formula & space group & functional & resistivity times mean free path along worst axis [×10⁻¹⁶ Ω m²] & spin polarisation of current [%] \\
\hline
TiSbS3 & Pnma, no. 62 & r2SCAN+rVV10 & 286 & 100 \\